Calculated properties

[r2SCAN] magnesium scandium nitride Mg3ScN3 (#166): formation energy = -1.17 eV per atom
[r2SCAN+rVV10] zirconium tungsten selenide Zr2WSe7 (#6): formation energy = -1.10 eV per atom
[r2SCAN] zinc-blende ReN: formation energy = 0.46 eV per atom
[r2SCAN] HfZn2GeO6 (#146): formation energy = -2.26 eV per atom
[r2SCAN] ScCo2Pt intermetallic (#59): formation energy = -0.43 eV per atom
[r2SCAN] calcium aluminum oxide CaAl2O4 (#63): formation energy = -3.24 eV per atom; vs lab value: CaAl2O4 (P21/c): formation enthalpy = -560 kcal/mol (298 K)
[r2SCAN] lithium indium fluoride LiInF4 (#88): formation energy = -2.95 eV per atom
[r2SCAN+rVV10] zinc nickel telluride Zn3NiTe5 (#8): formation energy = -0.38 eV per atom